the protonolysis reaction Mo(CH2CHCH2)4(g) + CH3OH(g) → Mo(CH2CHCH2)3(CH3O)(g) + CH3CHCH2(g) was studied in PBE0-D3(BJ)//ωB97X-D3(BJ) (remark: the same calculation in ωB97M-V missed its lab check on transition metals' reaction enthalpies), where its enthalpy change from reactants to products at 298 K equals -11.6 kJ mol⁻¹.
the gas-phase ligand exchange via proton transfer MoF5 + (CH3)2NNH2 → Mo(CH3N(CH3)NH)F4 + HF was studied in PBE0-D3(BJ)//ωB97X-D3(BJ) (remark: the same calculation in ωB97M-V missed its lab check on transition metals' reaction enthalpies), where its enthalpy change from reactants to products at 298 K equals -65.5 kJ mol⁻¹.
the gas-phase ligand-exchange reaction VOCl3 + SiH2I2 → VOCl2I + SiH2ClI was studied in CCSD(T)//ωB97X-D3(BJ) (remark: not checked against measurements), where its enthalpy change from reactants to products at 298 K equals -15.1 kJ mol⁻¹.
Within CCSD(T)//ωB97X-D3(BJ), the gas-phase insertion Ti(CH3)Cl3 + SiF2 → Ti(SiClF2)(CH3)Cl2 (remark: the same calculation in ωB97M-V missed its lab check on transition metals' reaction enthalpies) is found to have an enthalpy change from reactants to products at 298 K of -39.5 kJ mol⁻¹.
Within r2SCAN-D4//ωB97X-D3(BJ), the gas-phase reaction MoOF4 + Si(NH2)4 → Mo(NHSi(NH2)3)(OH)F4 (second reactant: a molecular model of an amino group; surface modeled: silicon nitride) (remark: not checked against measurements; the new group bends back onto the metal, which a surface may not allow; a species has a lower, rearranged form) is found to have an enthalpy change from reactants to products at 298 K of 20.5 kJ mol⁻¹.
Within PW6B95-D3(BJ)//ωB97X-D3(BJ), the gas-phase ligand-exchange reaction TaH(CH3)2Cl2 + BH3 → TaH2(CH3)Cl2 + BH2CH3 (remark: not checked against measurements) is found to have an enthalpy change from reactants to products at 298 K of -8.5 kJ mol⁻¹.
Within PBE0-D3(BJ)//ωB97X-D3(BJ), the gas-phase ligand exchange Ru(acac)2(CO)2 + Al(CH3)3 → Ru(acac)(CH3)(CO)2 + Al(acac)(CH3)2 (acac: acetylacetonate) (remark: not checked against measurements) is found to have an enthalpy change from reactants to products at 298 K of -146.9 kJ mol⁻¹.
Within PBE0-D3(BJ)//ωB97X-D3(BJ), Cu(Me-amd)(g) + O(g) → Cu(CH3NC(CH3)NCH2)(g) + OH(g) (Me-amd: N,N'-dimethylacetamidinate) (remark: the same calculation in ωB97M-V missed its lab check on transition metals' reaction enthalpies) is found to have an enthalpy change from reactants to products at 298 K of -111.2 kJ mol⁻¹.
the gas-phase ligand exchange TaHBr4 + SiH4 → TaH2Br3 + SiH3Br was studied in PW6B95-D3(BJ)//ωB97X-D3(BJ) (remark: not checked against measurements), where its enthalpy change from reactants to products at 298 K equals 62.9 kJ mol⁻¹.
the oxidative addition reaction RhH(PF3)3 + HCl → RhH2Cl(PF3)3 in the gas phase was studied in PBE0-D3(BJ)//ωB97X-D3(BJ) (remark: the same calculation in ωB97M-V missed its lab check on transition metals' reaction enthalpies), where its enthalpy change from reactants to products at 298 K equals -60.5 kJ mol⁻¹.
Within ωB97M-V//ωB97X-D3(BJ), the protonolysis reaction NiCl2(g) + HI(g) → NiClI(g) + HCl(g) (remark: this method missed its lab check on transition metals' reaction enthalpies) is found to have an enthalpy change from reactants to products at 298 K of -15.5 kJ mol⁻¹, a free enthalpy of reaction ΔrG at 100 °C and 1 bar of -16.7 kJ mol⁻¹, a free enthalpy of reaction ΔrG at 200 °C and 1 bar of -16.9 kJ mol⁻¹, a free enthalpy of reaction ΔrG at 300 °C and 1 bar of -17.1 kJ mol⁻¹ and a free enthalpy of reaction ΔrG at 400 °C and 1 bar of -17.3 kJ mol⁻¹.
Within PW6B95-D3(BJ)//ωB97X-D3(BJ), the protonolysis reaction SiF3I(g) + HI(g) → SiF2I2(g) + HF(g) is found to have an enthalpy change from reactants to products at 298 K of 72.6 kJ mol⁻¹.
Within r2SCAN-D4//ωB97X-D3(BJ), the gas-phase oxidative addition NbCp(CO)3 + CH3CH2I → Nb(C2H5)CpI(CO)3 (remark: the same calculation in ωB97M-V missed its lab check on transition metals' reaction enthalpies) is found to have an enthalpy change from reactants to products at 298 K of -139.4 kJ mol⁻¹.
the gas-phase ligand-exchange reaction WH3Br2 + SiH4 → WH4Br + SiH3Br was studied in PBE0-D3(BJ)//ωB97X-D3(BJ) (remark: not checked against measurements; strong spin-orbit coupling is left out), where its enthalpy change from reactants to products at 298 K equals 74.9 kJ mol⁻¹.
Within CCSD(T)//ωB97X-D3(BJ), the gas-phase ligand-exchange reaction SnCl2 + SiF4 → SnClF + SiClF3 (remark: not checked against measurements) is found to have an enthalpy change from reactants to products at 298 K of 82.4 kJ mol⁻¹.
the gas-phase addition of NH3 to CrO2Cl2 to form CrO(NH2)(OH)Cl2 was studied in r2SCAN-D4//ωB97X-D3(BJ) (remark: not checked against measurements; spin-contaminated; hybrids probably favor this open-shell state too much), where its enthalpy change from reactants to products at 298 K equals 56.3 kJ mol⁻¹.